Co substituting for B in BN in F-43m (6.25% Co) was studied in TASK, where its total magnetic moment per cell equals 4.006 μ_B and its maximum local spin moment equals 2.809 μ_B.
Within DD-RSH-CAM, As substituting for S in Th2N2S in P-3m1 (1 in 6) is found to have a total magnetic moment per cell of 1 μ_B.
A Va_Cl^{0} center (site 1 of 3) in TlMo2O2Cl7 in Pmmn (periodic cell with 24 atoms) was studied in LDA, where its total magnetic moment per cell equals 2.995 μ_B and its maximum local spin moment equals 0.689 μ_B.
Within SCAN+rVV10, a Va_Hf^{0} center in Li2HfTeO6 in R3 (periodic cell with 70 atoms) is found to have a total magnetic moment per cell of 4 μ_B and a maximum local spin moment of 0.667 μ_B.
Within WC, a Ni_Cu center in CuHg2GaTe4 in I-42m (1-in-4 replacement) is found to have a total magnetic moment per cell of 0.965 μ_B and a maximum local spin moment of 0.599 μ_B.
Within HSE06, a Va_Ni^{0} center (site 5 of 5) in CrNi14Cu in P4/mmm (periodic cell with 32 atoms) (remark: doubtful: the cells may be in different spin or electronic states, so their differences needn't come from the stated change) is found to have a total magnetic moment per cell of 30.55 μ_B and a maximum local spin moment of 3.378 μ_B.
Within PBEsol, Be substituting for Ga (6-fold site) in Ga2GeO5 in Pnnm (1 in 8) is found to have a total magnetic moment per cell of 1 μ_B and a maximum local spin moment of 0.517 μ_B.
Within LDA, a neutral Na vacancy in Na2IrF6 in P-31m (27-atom cell) is found to have a total magnetic moment per cell of 4 μ_B and a maximum local spin moment of 0.871 μ_B.
As substituting for Se (site 1 of 3) in Cd7Se3Te4 in R3m (1 in 9) was studied in PBEsol (remark: doubtful), where its total magnetic moment per cell equals 0.280 μ_B and its maximum local spin moment equals 0.034 μ_B.
A Va_Se^{0} center (site 7 of 9) in Hf3Zr2SSe9 in P3m1 (periodic cell with 45 atoms) was studied in r²SCAN+D3(BJ)-ATM (remark: doubtful), where its total magnetic moment per cell equals 0.158 μ_B and its maximum local spin moment equals 0.017 μ_B.
A Cu_i^{0} center in CrAlF6 in R-3 (periodic cell with 32 atoms) was studied in PBEsol, where its total magnetic moment per cell equals 13 μ_B and its maximum local spin moment equals 2.698 μ_B.
Within r2SCAN, a Va_Au^{0} center in Ni7Au2 in P-31m (periodic cell with 27 atoms) (remark: doubtful) is found to have a total magnetic moment per cell of 16.79 μ_B.